MACE-MPA-0 (machine-learned potential) predicts that Fe_Ir in Ir2NiGa (No. 225) (sublattice concentration 1/16) has a substitution energy E_sub of -0.1 eV.

LDA predicts that Mg_Ca in CaCu3S3 (No. 148) (sublattice concentration 1/4) has an electronic DOS in a window of about ±0.4 eV centered on the Fermi energy of 0.587 states/eV per atom.

r2SCAN gives neutral v_As in ordered AlP0.5As0.5 (No. 115) (supercell of 32 atoms) an average outward movement of the atoms coordinating the defect site of -0.243 Å and a maximum host-atom displacement Δr_max of 0.340 Å.

r2SCAN-L gives SrLaCuTe3 (No. 11) a conduction-band effective mass of 0.50 m_0.

r2SCAN+D3(BJ)+SOC gives a (11-20) slab of La2PdAgGe2 (No. 187) (4.4 Å slab) an electronic DOS in a window of about ±0.2 eV centered on the Fermi energy of 0.957 states/eV per atom.

HSE06 gives Pt4SeS3O16 (Imm2) a volume of 12 Å3/atom.

HSE06 predicts that neutral v_Al in BiAlF6 (No. 148) (supercell of 32 atoms) has a theoretical maximum bandgap in the neighbourhood of the Fermi energy of 4.177 eV, a theoretical energy of the lowest unoccupied state relative to the highest occupied state of 1.631 eV, a total magnetization of the cell of 3 μ_B and a largest atomic spin magnetic moment of 0.313 μ_B.

Hartree-Fock predicts that substitutional vanadium on the tin site in zinc tin antimonide (ZnSnSb2) (No. 122) (dopant: V, 10%) (remark: doubtful) has a theoretical energy of the lowest unoccupied state relative to the highest occupied state of 2.836 eV.